Calculated properties

[DD-PBE0 on HSE06 geometries] Ge, substitutional Al atom neighboring a substitutional S atom, at the measured lattice, charge 0, spin 1/2, about C3v symmetry, nucleus: Ge with 4 Ge at 2.45 Å, 7.92 Å from the atom with the most spin, mean of 6 alike (remark: the cell is far too small for this state; sensitive to the k-mesh): integrated spin magnetization in the atom's Voronoi volume = 0.009 electrons
[r2SCAN on HSE06 geometries] 4H-SiC, substitutional vanadium impurity at the Si site neighboring a F interstitial, 4H polytype, charge -2, spin 1, on the hexagonal site of Si, about Cs symmetry, nucleus: C with 3 Si at 1.83 to 1.84 Å and 1 V at 2.03 Å, 2.03 Å from the atom with the most spin: integrated spin magnetization in the atom's Voronoi volume = 0.017 electrons
[HSE06 hybrid DFT] m-HfO2, substitutional Nb impurity at the Hf site neighboring a substitutional Sn impurity at the Hf site, charge 0, spin 1/2, about C1 symmetry, nucleus: Sn with 7 O at 2.03 to 2.36 Å, part of the defect, 3.4 Å from the atom with the most spin: integrated spin magnetization in the atom's Voronoi volume = 0.019 electrons, site-projected net spin of s character (PAW sphere) = 0.025 electrons, site-projected net spin of p character (PAW sphere) = 0.006 electrons, atomic d spin population ρd (PAW sphere) = 0.001 electrons
[HSE06 hybrid DFT] Si2N2O [Cmc21], substitutional Mn impurity at the Si site, charge -2, spin 5/2, about C1 symmetry, nucleus: Si with 3 N at 1.64 to 1.75 Å and 1 O at 1.65 Å, 3.01 Å from the atom with the most spin, mean of 2 alike: integrated spin magnetization in the atom's Voronoi volume = 0.013 electrons, site-projected net spin of s character (PAW sphere) = 0.002 electrons, site-projected net spin of p character (PAW sphere) = 0.004 electrons, atomic d spin population ρd (PAW sphere) = 0.004 electrons